Q: What does hybrid DFT (HSE06) give for the (11-20) surface of LaScSe2 [R-3m] (7.9 Å film)?
A: The vacuum work function is 2.64 eV.

Task: estimate the hybrid DFT (HSE06) result for a (100)-oriented Sr2Ag2In surface [C2/c] (film 20.5 angstroms in thickness).
Answer: vacuum work function 2.41 eV

Q: What does DFT (PBEsol) give for the (010) surface of CrMnSb2O8 [Cmmm] (9.9 Å film) (remark: not the ground state)?
A: The vacuum work function is 5.74 eV.

Task: estimate the DFT (PBEsol) result for the (010) surface of FeAsSe [P21/c] (14.5 Å film).
Answer: vacuum work function 4.67 eV

Q: What does DFT (PBEsol) give for a (110)-oriented La8AuZn2 surface [C2/m] (film 10.0 angstroms in thickness)?
A: The vacuum work function is 2.83 eV.

Task: estimate the DFT (PBEsol) result for the (100) surface of SrCo2PAs [I4mm] (3.8 Å film).
Answer: vacuum work function 4.56 eV

Task: estimate the DFT (PBEsol) result for the (100) surface of Ta8W [I4/mmm] (19.6 Å film).
Answer: vacuum work function 3.91 eV

Task: estimate the v2-sregTM result for a (10-10)-oriented Hf3Ir2CuAl3 surface [P-62m] (film 6.2 angstroms in thickness).
Answer: vacuum work function 4.25 eV